* A15 Nb3Si [Pm-3n], Sn substituting for Si, 1 in 8: OFR2 density of states within about 0.4 eV of the Fermi level 1.052 states/eV per atom
* Nb2NiSi2 [C2/m]: r2SCAN meta-GGA density of states within about 0.4 eV of the Fermi level 0.316 states/eV per atom, shear modulus (Hill average) 136.2 GPa, Young's modulus (Hill average) 337.5 GPa, Poisson's ratio (Hill average) 0.239, longitudinal speed of sound in a polycrystal 7.495 km/s, transverse speed of sound in a polycrystal 4.391 km/s
* La$_3$Pd$_2$CuIn$_3$ [P31m, trigonal]: DFT (PBEsol) density of states within about 0.4 eV of the Fermi level 0.604 states/eV per atom
* GaAl5N5As [Cm]: TM density of states within about 0.4 eV of the Fermi level 0.037 states/eV per atom
* G-phase MnAl$_{12}$, point defect Au$_{\mathrm{Al}}$, doped with 8.33% gold: HSE06 hybrid DFT density of states within about 0.4 eV of the Fermi level 0.337 states/eV per atom
* YMn2Al2C [P4/mmm], neutral Mn-on-Al antisite, 24-atom cell: HSE06 hybrid DFT density of states within about 0.4 eV of the Fermi level 0.344 states/eV per atom, spin polarisation near the Fermi level -12.51 %, net spin moment of the cell 16.75 μB, largest spin moment on one atom 4.003 μB
* FeCu$_4$S$_4$ [I-42m, tetragonal], point defect Co$_{\mathrm{Fe}}$, sublattice concentration 1/4: r2SCAN meta-GGA density of states within about 0.4 eV of the Fermi level 0.381 states/eV per atom, spin polarisation near the Fermi level 33.09 %, net spin moment of the cell 16.45 μB, largest spin moment on one atom 3.313 μB
* Ba$_4$Ga [I4/m, tetragonal], point defect V$_{\mathrm{Ba}}^{0}$, 25-atom supercell: r2SCAN meta-GGA density of states within about 0.4 eV of the Fermi level 1.020 states/eV per atom